Within r2SCAN+rVV10, SrZn2Sb2 in P-3m1 is found to have a formation energy per atom of -0.59 eV per atom.
Within r2SCAN+U, CuCrTeO6 in P42nm is found to have a largest atom-resolved magnetic moment of 2.25 Bohr magnetons, a magnetisation μ0M of 0.13 T, an abs((N_↑ − N_↓)/(N_↑ + N_↓)) at EF of 100 % and a min(E_non-FM) − EFM of -72 meV per magnetic atom.
Within DFT (r2SCAN), Ga8Ta7MoF48 in P1 is found to have a crystal density of 4.62 g/cm3, a signed distance to the hull of all other phases (positive above) of 88 meV per atom and a cohesive energy of 4.96 eV per atom.
Within DFT (r2SCAN), the (011) surface of Sm3Cu6Sn5 in Immm is found to have an E_surf of 0.92 J/m2.
Within a constant relaxation time in r2SCAN with spin-orbit coupling, InSb3Te6 in R-3m (temperature: 300, doping: 20) is found to have a S (n-type, 10²⁰ cm⁻³, 300 K, constant τ) of -29 μV/K and a S (p-type, 10²⁰ cm⁻³, 300 K, constant τ) of 153 μV/K.
Within DFT (r2SCAN), MnCo10B3 in Fm-3m is found to have a bulk modulus of 206 GPa.
Within DFT (r2SCAN), Cd2TeO5 in C2/c is found to have a formation energy per atom of -1.27 eV per atom.
Y in dilute solid solution in Ti2Si in I4/mcm was studied in DFT (r2SCAN), where its solution energy of Y relative to its pure element equals 1.70 eV, its Y solution enthalpy at saturation equals 1.79 eV and its change in supercell volume due to one Y atom equals 11.8 Å^3.
RhMo7P16O56 in P-1 was studied in r2SCAN+U, where its crystal density equals 3.50 g/cm3 and its signed distance to the hull of all other phases (positive above) equals 7 meV per atom.
Mg7NiO8 in P4/mmm was studied in DFT (r2SCAN), where its crystal density equals 4.00 g/cm3, its signed distance to the hull of all other phases (positive above) equals 2 meV per atom and its cohesive energy equals 5.21 eV per atom.
Interstitial Ru in BiNbO4 in P-1 was studied in r2SCAN, against HSE06's band edges, where its donor ionization energy equals 1.39 eV and its deepest defect energy level (above the VBM or below the CBM, whichever is closer) equals 1.52 eV.
The (100) facet of WIn7Se20 in P1 was studied in r2SCAN+rVV10, where its E_surf equals 0.24 J/m2.